DFT results

With r²SCAN+rVV10, we obtain for a free-standing (100) slab of antipolar orthorhombic (Pbca) HfO2 with 6 cation layers (indices based on a 10.0 × 5.2 × 5.0 Å unit cell, bare surfaces) (remark: this method missed its lab check) a change from the bulk in the spacing between cation layers 1 and 2 (counted from the surface, mean of both faces) of -2.2 %, a change from the bulk in the spacing between cation layers 2 and 3 (counted from the surface, mean of both faces) of 0.2 % and a change from the bulk in the spacing between cation layers 3 and 4 (counted from the surface, mean of both faces) of -0.1 %.